Simulation summary

Li2PdGa (F-43m) / LAK (remark: not checked against measurements) / ballistic conductance per area (across the (001) plane): 0.943 ×10¹⁵ S/m² / ballistic conductance per area (across the (110) plane): 0.897 ×10¹⁵ S/m² / ballistic conductance per area (across the (111) plane): 0.915 ×10¹⁵ S/m² / ballistic conductance per area (mean over all planes): 0.917 ×10¹⁵ S/m²
amorphous InGaZnO4 cooled from the melt at 270 K/ps, O atom (bonded to 2 Ga and 1 Zn; 2.75 Å from the defect) at an O vacancy holding two H (charge 0; as two H on metals; the missing O was bonded to 2 In and 2 Ga; nearest metals Ga at 1.8 Å, In at 2.1 Å, Ga at 2.4 Å, In at 2.5 Å and In at 3.6 Å) / r²SCAN (remark: such values missed their lab check; a learned potential made the glass) / quadrupole coupling C_Q of ¹⁷O: -4.24 MHz / field-gradient asymmetry η: 0.84
adsorbed Ta2 cluster on otherwise adsorbate-free wurtzite ZnO(10-10), most stable structure found, including reactions with the surface / r2SCAN+rVV10 (remark: it reacts with the surface, and a lower structure may well be missing) / shortest Ta-Ta distance within the cluster: 3.23 Å / shortest distance to a surface O atom: 1.80 Å / net Bader charge on the cluster: 5.03 e / net Hirshfeld spin moment on the cluster: 0.4 μB / adhesion energy against the free cluster frozen in this shape (positive if bound): 15.88 eV
gas-phase dissociation GaH2(NHtBu)⁺ → GaH2 + NHtBu⁺ (rearranged) / ωB97M-V//ωB97X-D3(BJ) (remark: not checked against measurements) / dissociation energy at 0 K: 0.49 eV
amorphous SiO2 surface bearing 4.1 OH groups per nm², Si2Cl6 adsorbed, simulation cell cross-section 1.45 nm² / optB88-vdW//r2SCAN+rVV10 (remark: not checked against measurements; one patch of a glass that a learned potential made; the slab has a lower form) / molecular adsorption energy (negative if bound): -1.03 eV
oxidative attack of HO2⁻ on the Si–Si bond of the Si(SiH3)2(OH)–SiH3 cluster model of Si in water, 1 further explicit water, etchant at 1 mol/L, multistep oxidation / DLPNO-CCSD(T)/CBS//B3LYP-D4 plus ωB97M-V/SMD solvation (remark: this method missed its lab check; with so few waters the separated reactants lie too high, so the etchant seems too reactive) / Gibbs energy barrier at 25 °C (largest rise from the reactants or any minimum reached first): 31.0 kJ/mol / log10 of the Eyring rate per bond in s⁻¹ (25 °C, 1 mol/L of etchant): 7.4
free pair of neutral iridium and gold atoms, lowest-lying state found, central collision (b = 0), energy in the centre-of-mass frame / scalar-relativistic r2SCAN (remark: not checked against measurements; lacks spin-orbit coupling, which matters here) / distance of closest approach (at 1 eV): 1.962 Å / distance of closest approach (at 3 eV): 1.881 Å / distance of closest approach (at 10 eV): 1.718 Å / distance of closest approach (at 30 eV): 1.514 Å / distance of closest approach (at 100 eV): 1.258 Å
Ge-terminated Si(001)-(2×1), clean apart from the reaction site, with Ge as the top atomic layer, reaction PH* → P* + H* (decomposition of an adsorbed fragment; the group's H moves to a surface Ge atom that is bonded to its site) bridging neighbouring atoms of two dimers in one row (Ge and Ge), periodic surface cell, 2.36 nm² / r2SCAN+rVV10 (remark: other bonds change too; the surface rearranged as it relaxed) / H-Ge distance at the transition state (a bond that the reaction forms): 1.65 Å / P-H distance at the transition state (a bond that the reaction breaks): 2.26 Å / lower bound on the transition state's imaginary frequency: 602 cm-1